Simulation summary

Crystal  Space group  Theory  Result
Hf2Ti3C4  C2/m, no. 12  DFT (r2SCAN)  shear modulus μ 153 GPa; Young's modulus E 366 GPa; Poisson's ratio 0.20; theoretical density 8.26 g cm⁻³; bulk modulus (K) 202 GPa; A^U 0.08
CaFe3Ge2  P63/mmc  r2SCAN + spin-orbit coupling  Ca orbital moment for magnetization along the c axis -0.001 Bohr magnetons; μ_orb of Ca (spins ∥ a) -0.002 Bohr magnetons
PbAlOsO6  P312  DFT (r2SCAN)  magnitude of the Os spin magnetic moment with spin-orbit coupling 0.42 Bohr magnetons
Ta2V3Mo  R-3m, no. 166  DFT (r2SCAN)  Fermi-level density of states g(EF) in the presence of SOC 0.38 per eV per atom
gold diantimonide  Pnnm, no. 58  r2SCAN+rVV10  gold 5d occupation number per atom 9.5; centre of gravity of the occupied Au 5d states with respect to the Fermi energy -5.55 eV; antimony 5s occupation number per atom 1.8; centre of gravity of the occupied Sb 5s states with respect to the Fermi energy -9.44 eV; antimony 5p occupation number per atom 3.3; centre of gravity of the occupied Sb 5p states with respect to the Fermi energy -3.43 eV
CuZn2Ta2O8  C2/c, no. 15  r2SCAN+U  copper 3d occupation number per atom 9.1; copper 3d band centre (filled states only, valence band top at zero) -3.27 eV; zinc 3d occupation number per atom 9.9; zinc 3d band centre (filled states only, valence band top at zero) -4.52 eV; tantalum 5d occupation number per atom 2.3; tantalum 5d band centre (filled states only, valence band top at zero) -3.94 eV
PaPuO6  I4/m  DFT (r2SCAN)  largest local spin moment inside an integration sphere 1.06 Bohr magnetons
La8Ga2Bi  C2/m, no. 12  DFT (r2SCAN)  lanthanum 5d occupation number per atom 2.3; centre of gravity of the occupied La 5d states with respect to the Fermi energy -1.28 eV; lanthanum 4f occupation number per atom 0.1; centre of gravity of the occupied La 4f states with respect to the Fermi energy -0.86 eV; gallium 4s occupation number per atom 1.2; centre of gravity of the occupied Ga 4s states with respect to the Fermi energy -5.89 eV
BaSrGe3  Cmcm, no. 63  DFT (r2SCAN)  electronic DOS at the Fermi energy 0.56 per eV per atom
BaPt3AuGa  P-6m2, no. 187  DFT (r2SCAN)  magnitude of CQ(Ga) 41.1 MHz; highest Ga NQR frequency 20.5 MHz
Sr12As5N2  C2/m, no. 12  r2SCAN+rVV10  Bader partial charge averaged over Sr sites 1.27 e; Bader partial charge averaged over As sites -2.22 e; Bader partial charge averaged over N sites -2.04 e
LaSc3Al4  Pmma  DFT (r2SCAN)  E_form -0.4 eV atom⁻¹